First-principles data

Crystal; Case; Method; Remark; Result
OH/H-terminated Ge(100)-(2×1) (one of each per dimer, all OH on the same side of the dimer row); gain peak (mostly the umbrella of CH3 bonded to C) in the infrared difference spectrum (after less before, reacting groups only, field normal to the surface, 20 cm-1 line width) of the step O-H* + Hf(NEtMe)4 → O-Hf(NEtMe)3* + HNEtMe, lateral cell size 1.3 nm²; r2SCAN+rVV10; the product may have lower forms; harmonic wavenumber 1395 cm-1
monoclinic HfO2; F_O–H_i complex, charge -2, at a 4-fold site of O, C1 symmetry, local vibrational mode: the 2nd highest of 3; HSE06 at r2SCAN's lattice; -; harmonic wavenumber 1407 cm-1
α-cristobalite SiO2(101) with 4.9 single silanols per nm²; gain peak (mostly the scissor of NH2 bonded to Hf and N) in the infrared difference spectrum (after less before, reacting groups only, field normal to the surface, 20 cm-1 line width) of the step O-HfCl3* + N2H4 → O-HfCl2(NHNH2)* + HCl (earlier: HfCl4 binds at O-H and loses Cl as HCl), 1.6 nm² cell; r2SCAN+rVV10; "such values missed their lab check in r2SCAN+rVV10; the product may have lower forms"; harmonic wavenumber 1631 cm-1
OH/H-terminated Si(100)-(2×1) (one of each per dimer, all OH on the same side of the dimer row); "band of the Hf-N stretch of N bonded to two C and Hf (mixed with the rock of CH3 bonded to N; 3 modes per cell) at the reacting site after the step O-H* + Hf(NEtMe)4 → O-Hf(NEtMe)3* + HNEtMe, lateral cell size 1.2 nm²"; r2SCAN+rVV10; the product may have lower forms; "harmonic wavenumber (intensity-weighted mean) 558 cm-1; harmonic wavenumber with D in place of H 489 cm-1"
hexagonal GaN; Be_Ga–O_N complex, charge 0, C3v symmetry, local vibrational mode: the 3rd highest of 4, 2-fold degenerate, in a phonon gap; DFT (r2SCAN); its lab check passed, but had no case like this; "harmonic wavenumber 465 cm-1; harmonic wavenumber (¹⁸O in place of ¹⁶O at the defect's O) 460 cm-1"
gaseous N(OH); name: hydroxonitrogen; ωB97X-D3(BJ); -; "harmonic wavenumber (mode 1 of 3 in ascending order) 1157 cm-1; harmonic wavenumber (mode 2 of 3 in ascending order) 1270 cm-1; harmonic wavenumber (mode 3 of 3 in ascending order) 3705 cm-1"
(0001) face of beta-Si3N4 carrying 6.0 NH2 sites and 6.0 NH sites per nm²; band of the antisymmetric C-H stretch of CH3 bonded to Si (6 modes per cell) at the reacting site after the step N-H* + SiMe3Cl → N-SiMe3* + HCl, lateral cell size 1.5 nm²; rev-vdW-DF2; "such values missed their lab check in r2SCAN+rVV10; the product may have lower forms"; harmonic wavenumber (intensity-weighted mean) 3003 cm-1
α-Al2O3(0001) (hydroxylated, terminal OH: 5.1 nm⁻², bridging OH: 5.1 nm⁻²); "band of the Al-O stretch of OH bonded to Al (mixed with the motion of the slab's own bonds; 7 modes per cell), lateral cell size 1.4 nm²"; r2SCAN+rVV10; such values missed their lab check in r2SCAN+rVV10; "harmonic wavenumber (intensity-weighted mean) 877 cm-1; harmonic wavenumber with D in place of H 891 cm-1"